compound	symmetry	system	measured	theory	remark	result
Ta2O5	Pmmn	-	Ta2O5 (phase not stated): band gap 4.0 eV	HSE06+D3(BJ)	-	calculated band gap 3.85 eV
LaLi2In	Fm-3m	pressure: 2 GPa	-	DFT-r2SCAN	-	calculated band gap 0.00 eV
Cr2NbMoN4	P3m1	-	-	DFT-PBEsol	-	lattice constant a 2.782 Å; lattice constant c 10.82 Å; density 7.991 g/cm³; mean distance to the nearest neighbour 2.072 Å; shortest distance from Cr to its first shell of neighbours 2.020 Å; longest distance from Cr to its first shell of neighbours 2.066 Å
MnFeNi6	P4/mmm	-	-	DFT-PBEsol	doubtful: it includes the strain energy of another functional's geometry	formation energy -0.08 eV/atom
CaZrAs2	R-3m	-	-	DFT (LDA)	-	calculated band gap 0.00 eV
Sc2GaN3	P-3m1	ε_biax = -2.25% in the (0001) plane, all other strains zero	-	DFT-HSE06	-	calculated band gap 1.90 eV
LaHg2	P6/mmm	-3% biaxial strain in the (0001) plane	unstrained LaHg2 (AlB2 type, P6/mmm): a = 4.958, c = 3.64 Å	DFT-r2SCAN	-	lattice constant a 4.866 Å; lattice constant c 3.852 Å; density 11.35 g/cm³; mean distance to the nearest neighbour 3.008 Å; shortest distance from La to its first shell of neighbours 3.406 Å; longest distance from La to its first shell of neighbours 3.852 Å
MgBe2P2	P-3m1	uniaxially strained by -0.8% along [11-20]	-	DFT (LDA)	-	lowest optical phonon at the zone centre (negative if imaginary) 162.4 cm⁻¹; mean electronic relative permittivity 9.696; long-wavelength refractive index (mean over directions) 3.114
cubic CsPbCl3	-	-	-	DFT-PBEsol	-	formation energy -1.54 eV/atom
Mg2HgZnS4	Cm	on the lattice of Mg2HgZnSe4	-	PBE0@PBE	-	calculated smallest direct gap 2.873 eV
Os4GeSi3	R3	-	-	SevenNet-l3i5 (machine-learned potential)	-	volume 14.0 Å³/atom
HfZrO4	P-4m2	+3% uniaxial strain along [110]	-	PET-OMat-S+D3(BJ) (machine-learned potential)	-	volume 11.4 Å³/atom
InGa2P3	Cmc21	uniaxially strained by +2% along [100]	-	PW91	-	volume 23.2 Å³/atom
SiGe3	P3m1	+3% biaxial strain in the (0001) plane	-	GFN1-xTB (tight binding)	-	volume 24.8 Å³/atom
YVSe4	P-6m2	-	-	optB88-vdW	-	magnetic moment 0.16 μB/atom
nitratine (NaNO3)	R-3c	-3% biaxial strain in the (0001) plane	-	HSE03	-	calculated band gap 4.62 eV
Pt6GaPb	P4/mmm	+1.5% biaxial strain in the (100) plane, other dimensions held	-	DFT-r2SCAN	-	mean distance to the nearest neighbour 2.774 Å; shortest distance from Pb to its first shell of neighbours 2.855 Å; longest distance from Pb to its first shell of neighbours 2.981 Å
NbMo3	R-3m	-	-	PET-OMAD-S (machine-learned potential)	-	shear modulus (Hill average) 81.04 GPa; Young's modulus (Hill average) 218.0 GPa; elastic constant C11 337.9 GPa; elastic constant C12 172.4 GPa; elastic constant C13 193.0 GPa; elastic constant C33 312.8 GPa
TiVO4	Pc	uniaxially strained by -2.25% along [010]	-	DFT-PBEsol	-	volume 10.0 Å³/atom
TiSiO4	P-6m2	+3% uniaxial strain along [1-100]	-	DFT (LDA)	doubtful	hole mass (harmonic mean over directions) 1.660 m_e
PdNi3GeSi3	Pm	-	-	BLYP	-	formation energy -0.24 eV/atom
Fe6Cd4SbO12	Fmm2	-	-	DFT-r2SCAN	-	magnetic moment 0.00 μB/atom
Al4PAs2Sb	Pm	-	-	PET-MAD-S 1.6+D3(BJ) (machine-learned potential)	-	volume 23.4 Å³/atom
GaB3N2P2	Imm2	+1.6% biaxial strain in the (010) plane	-	GFN1-xTB (tight binding)	-	volume 14.1 Å³/atom